Computed values

Within r²SCAN, Mn3Fe3Co5Si5 (R3m) is found to have a net magnetization of 0.88 Bohr magnetons per atom. Within GGA-PBEsol, Hg substituting for Au in TiAu2Cu (P4/mmm) (1 in 16) is found to have a near-Fermi-level density of states (DOS, window half-width ≈ 0.4 eV) of 0.702 states/eV per atom, a spin polarisation of the electronic states near the Fermi level of 2.27 %, a net μ_spin per cell of 4.508 μ_B and a maximum atom-resolved spin moment of 0.481 μ_B. Within optPBE-vdW, ScAgZnAl (F-43m) is found to have a theoretical band gap Eg of 0.00 eV. Within TASK, a neutral vacancy on the selenium sublattice (site 2 of 4) in ordered Mg0.4Cd0.6S0.2Se0.8 (Cm) (30-atom supercell) is found to have a theoretical width of the largest electronic gap close to EF of 2.415 eV and a theoretical HOMO-LUMO energy gap ΔEHL of 2.415 eV. Within GGA-PBEsol, Co3Rh2NiAl6 (Immm) is found to have a formation energy of -0.75 eV/atom. a Ti4CoPd(110) slab (P4/mmm) (film thickness 8.5 Å) was studied in MACE-MPA-0 (machine-learned potential), where its surface energy γ equals 1.83 J m-2. A neutral gallium-on-arsenic antisite (site 4 of 4) in GaAl6P3As4 (Imm2) (28-atom supercell, elemental reference states) was studied in r²SCAN+D4, where its E_f equals 3.33 eV. Within DFT-LDA, a Ti6RhCu(100) slab (I4/mmm) (film thickness 4.3 Å) is found to have a theoretical band gap Eg of 0.00 eV. A neutral vacancy on the nitrogen sublattice (next to 2 Hf and 4 Sc) in MgSc6HfN8 (C2/m) (48-atom supercell, elemental reference states) was studied in r²SCAN, where its E_f equals 4.11 eV. Oxygen substituting for nitrogen (next to 4 Nb and 2 Zr) in ZrNbCN (Pmm2) (site fraction 1/8) was studied in MACE-MPA-0 (machine-learned potential), where its ΔE_sub equals -1.45 eV. Silicon substituting for antimony in PdPt2Sb2 (R-3m) (site fraction 1/14) was studied in r²SCAN, where its lattice constant a equals 3.998 Å, its unit cell dimension c equals 21.35 Å, its mean dopant-site bond length (CN = 6) equals 2.451 Å and its per-atom volume change ΔV/V0 equals -1.255 %. Within r²SCAN, carbon substituting for nitrogen (next to 1 Ti and 5 Zr) in ordered Zr0.75Ti0.25N (I4/mmm) (site fraction 1/16) is found to have a ΔE_sub of 1.48 eV. An ultrathin sheet of CoS2O6F2 (P-3) (1-layer) was studied in r²SCAN+rVV10, where its ionisation energy equals 6.43 eV. Within vdW-DF-C09, cadmium substituting for zinc in Pd2NiZn (P4/mmm) (site fraction 1/8) is found to have a near-Fermi-level density of states (DOS, window half-width ≈ 0.4 eV) of 1.099 states/eV per atom, a spin polarisation of the electronic states near the Fermi level of -28.78 %, a net μ_spin per cell of 2.931 μ_B and a maximum atom-resolved spin moment of 0.336 μ_B. Within DFT-LDA, RhBiS2 (R-3m) is found to have a near-Fermi-level density of states (DOS, window half-width ≈ 0.4 eV) of 0.285 states/eV per atom. Within HSE, a neutral Au-on-Pd antisite in PdAu2Ag5 (Pbam) (32-atom cell, from the pure elements) (remark: doubtful: it includes the strain energy of another functional's geometry) is found to have an E_f of 0.41 eV.